DFT results

Task: estimate the PET-OMat-S (machine-learned potential) result for the (11-20) surface of Sc2ZrN2 [R-3m] (6.4 Å film).
Answer: surface energy per unit area 1.68 J m-2

Task: estimate the DFT-LDA result for SnNi(10-10) surface [P6_3/mmc] (13.6 Å slab) (remark: doubtful: it includes the strain energy of another functional's geometry).
Answer: surface energy per unit area 1.37 J m-2

Task: estimate the HSE result for the (100) surface of Ag8As [I4/mmm] (13.0 Å film) (remark: doubtful: it includes the strain energy of another functional's geometry).
Answer: surface energy per unit area 0.88 J m-2

Q: What does GGA-PBEsol give for the (100) surface of LaCu2GaGe [P4/nmm] (6.3 Å film)?
A: The surface energy per unit area is 1.44 J m-2.

Task: estimate the r²SCAN result for the (100) surface of CoPtNi2 [I-4m2] (3.6 Å film).
Answer: surface energy per unit area 2.27 J m-2

Task: estimate the PBEsol+SOC result for Nb2CuO6(100) surface [P-1] (3.6 Å slab) (remark: not the ground state; doubtful: it includes the strain energy of another functional's geometry).
Answer: surface energy per unit area 0.59 J m-2

Q: What does PET-OMat-S (machine-learned potential) give for the (110) surface of YScAgCu [P4mm] (7.2 Å film)?
A: The surface energy per unit area is 0.96 J m-2.

Q: What does HSE give for IrSrBN(100) surface [P4/nmm] (9.4 Å slab) (remark: doubtful: it includes the strain energy of another functional's geometry)?
A: The surface energy per unit area is 1.55 J m-2.

Q: What does SevenNet-l3i5 (machine-learned potential) give for GaCsCl3(010) surface [P-1] (19.9 Å slab)?
A: The surface energy per unit area is 0.07 J m-2.

Task: estimate the r²SCAN result for the (001) surface of TiNbSb [P4/nmm] (17.6 Å film).
Answer: surface energy per unit area 2.81 J m-2

Q: What does MACE-MPA-0 (machine-learned potential) give for the (010) surface of Cu2GeTe3 [Imm2] (12.6 Å film)?
A: The surface energy per unit area is 0.23 J m-2.

Q: What does vdW-DF3-opt1 give for InZn2Sr(11-20) surface [R3m] (6.6 Å slab) (remark: doubtful: it includes the strain energy of another functional's geometry)?
A: The surface energy per unit area is 0.79 J m-2.